First-principles data

crystal & symmetry & case & theory & remark & result \\
\hline
(110)-oriented BaMg$_3$ surface & Fm$\bar{3}$m & d$_{slab}$ = 22.0 Å & GGA-PBEsol & - & mean density of states in a window of roughly ±0.2 eV centred on E$_F$ 0.744 states/eV per atom \\
Hf3CoGe2 & Pnma & - & r2SCAN+rVV10 & doubtful: it includes the strain energy of another functional's geometry & formation energy -0.66 eV/atom \\
Ga$_7$AlP$_4$As$_4$ & P3m1 & - & GFN1-xTB (tight binding) & - & bulk modulus B$_0$ 64 GPa \\
(100)-oriented ordered Mg$_{0.5}$Hg$_{0.5}$Te surface & Pmn2$_1$ & d$_{slab}$ = 6.9 Å & r²SCAN & - & E$_{vac}$ − E$_{VBM}$ 5.49 eV \\